{"compound": "tetragonal Au₄Be₃", "space_group": "P4/mmm", "method": "r²SCAN", "V/N [A^3/atom]": 13.4}
{"compound": "Bi2Ge4Se5S2", "space_group": "Cm", "method": "r²SCAN+D4", "V/N [A^3/atom]": 24.7}